Q: What does WC give for Cu₄Rh₃ [No. 139]?
A: The density of states within about 0.4 eV of the Fermi level is 1.011 states/eV per atom.

Task: estimate the SG4 result for a neutral vacancy on the Sn sublattice (V_{Sn}) in Sn₂MoNb₅ [No. 115] (simulation box of 32 atoms).
Answer: density of states within about 0.4 eV of the Fermi level 1.080 states/eV per atom

Task: estimate the HISS result for an O substitutional on N (O_{N}) (site 2 of 4) in Hf₃Ti₄C₃N₄ [No. 107] (O doping level: 12.5%).
Answer: density of states within about 0.4 eV of the Fermi level 0.233 states/eV per atom

Q: What does TM give for a P substitutional on S (P_{S}) (5-fold site) in Co₈RhS₈ [No. 139] (1 out of 16)?
A: The density of states within about 0.4 eV of the Fermi level is 0.512 states/eV per atom.

Task: estimate the r²SCAN+SOC result for Al substituting for Ga (site 1 of 3) in Zr3Ga5 [Cmcm] (1 in 20).
Answer: density of states within about 0.4 eV of the Fermi level 0.348 states/eV per atom

Task: estimate the HSE12s result for NbIr3 [Pm-3m].
Answer: density of states within about 0.4 eV of the Fermi level 0.248 states/eV per atom

Task: estimate the DFT (r2SCAN) result for neutral antisite Sc on the Ti sublattice (Sc_{Ti}) in Ti₃ScMg₂S₈ [No. 166] (simulation box of 28 atoms).
Answer: density of states within about 0.4 eV of the Fermi level 0.610 states/eV per atom

Task: estimate the vdW-DF-cx result for Mg3Ir2Cu [C2/m].
Answer: density of states within about 0.4 eV of the Fermi level 0.289 states/eV per atom